Crystal  Case  Method  Remark  Quadrupole coupling constant C_Q of ¹¹⁵In [MHz]
low-density a-InGaZnO4 model with ρ = 4.75 g·cm⁻³  In atom (bonded to 5 O; 3.91 Å from the defect) at an O vacancy (charge +2; the missing O was bonded to 3 In; nearest metals In at 2.3 Å, In at 2.5 Å, In at 2.7 Å, Ga at 3.2 Å and Ga at 3.6 Å)  HSE06 on r2SCAN geometries  such values missed their lab check, which had only other elements; a learned potential made the glass; the sign means little, as η is near 1  194